crystal & symmetry & case & functional & remark & result & experiment \\
\hline
Pd3InSn2 & P63/mmc & - & revTPSS & doubtful: it includes the strain energy of another functional's geometry & energy of formation -0.5 eV/atom & - \\
C24H15F6O8PS8 & P-1 & - & ωB97X & doubtful & theoretical smallest direct gap 3.344 eV & - \\
Mo3Pt12Al & P4/mmm & fixed Cr3Pt12Al cell & PBEsol+DMFT & - & largest lasting moment of a d shell in the paramagnet 0.916 μB; largest instantaneous moment of a d shell 1.995 μB; mass enhancement of the quasiparticles 1.317 & - \\
KCN & Cc & - & HSE06+BSE & - & binding energy of the lowest direct exciton 3.107 eV; energy of the lowest bright exciton 4.007 eV; reflectance at 589 nm 5.025 %; refractive index at 589 nm 1.578 & KCN (cubic, Fm-3m): refractive index = 1.41 (at 589 nm) \\
Sr3Mg2Bi4 & C2/m & - & MACE-MPA-0 (machine-learned potential) & - & bulk modulus 29 GPa & - \\
AlBSb2 & R3m & +0.75% isotropic strain within the (10-10) plane & TM & - & theoretical band gap 0.0 eV & - \\
Ti6ZnGa & Pm-3 & +4.5% isotropic strain within the (001) plane & PBEsol & - & volume 17 Å³/atom & - \\
Mg2Sc2Pd3Pt9 & Cm & Cm order with 42% unlike pairs & HSE06 & doubtful: it includes the strain energy of another functional's geometry & energy relative to the I4/mmm order -1.754 meV/atom & - \\
MnPt9Au2 & P4/mmm & +0.75% isotropic strain within the (100) plane & OFR2 & - & density of states within about 0.4 eV of the Fermi level 0.932 states/eV per atom; spin polarisation near the Fermi level 5.88 %; largest spin moment on one atom 3.840 μB & - \\
Na2InGaTe4 & Amm2 & - & MACE-MPA-0 (machine-learned potential) & - & volume 37 Å³/atom & - \\
Sc2S2Se & R-3m & - & r2SCAN+D3(BJ) & - & theoretical smallest direct gap 2.560 eV & - \\
Cs3RbI4 & Im-3m & - & SCAN & - & energy of formation -1.9 eV/atom & - \\